Simulation summary

Crystal, Space group, System, Method, Remark, Result
PdNb2S4Se2, C2/m, -, r²SCAN+D3(BJ), without LO-TO splitting, ω_max(Γ) 381 cm-1
CdZnIn4O8, F-43m, -, PET-OMAD-S (machine-learned potential), -, volume 13.3 Å3/atom
NbPdGe, P63/mmc, -, DFT-PBEsol, -, elastic modulus C33 256.6 GPa; elastic modulus C44 59.95 GPa; direction-averaged Drude plasma frequency 3.136 eV; in-plane Drude plasma frequency 3.003 eV; unscreened plasma frequency along c 3.387 eV; (ρλ)_avg over directions 16.71 10⁻¹⁶ Ω m²
ZrHgTe2, R-3m, on the lattice of ZrHgSe2, AM05, -, calculated band gap 0.00 eV
LaPbO2Br, I4mm, -, MACE-MPA-0 (machine-learned potential), -, elastic modulus C44 10.85 GPa; VRH Poisson's ratio 0.261; aggregate compressional wave velocity V_P 3.059 km/s; transverse wave speed c_T in a polycrystalline solid 1.741 km/s; θ_D^el 203.7 K
Hg3Be5S5Se3, P3m1, -, DFT-PBEsol, without LO-TO splitting, ω_max(Γ) 622 cm-1
TiPSe, Immm, -, HISS+SOC, -, N(E) within ~0.2 eV of E_F 0.125 states/eV per atom
La2In3Ge, Pmm2, -, PET-MAD-S 1.6 (machine-learned potential), -, volume 27.3 Å3/atom
MgPbSn4Se5S, Pm, -, DFT-r2SCAN, -, volume 27.0 Å3/atom
Sr2ThAg2S5, C2/m, -, HISS+SOC, -, calculated band gap 2.33 eV
Ti2S3Se, P-3m1, on the lattice of Hf2S3Se, r²SCAN+D3(BJ), -, nearest-neighbor distance averaged over all atoms 2.496 angstrom; mean bond length between the Ti site and its 6 nearest neighbours 2.507 angstrom
PbCd2STe2, P3m1, -, DFT-PBEsol, -, formation energy from the elements -0.35 eV/atom
YTiGe, P4/nmm, -, vdW-DF-cx, -, N(E) within ~0.4 eV of E_F 1.070 states/eV per atom
ZnV2Te4, C2/m, -, DFT-HSE06, -, formation energy from the elements -0.63 eV/atom
CsN2, I4/mmm, -, DFT-PBEsol, -, N(E) within ~0.2 eV of E_F 0.630 states/eV per atom; average Fermi velocity 3.903 10⁵ m/s; direction-averaged Drude plasma frequency 3.463 eV; in-plane Drude plasma frequency 2.992 eV; unscreened plasma frequency along c 4.252 eV; (ρλ)_avg over directions 18.33 10⁻¹⁶ Ω m²
RbCoSe2, I-4m2, -, DFT-r2SCAN, -, volume 25.2 Å3/atom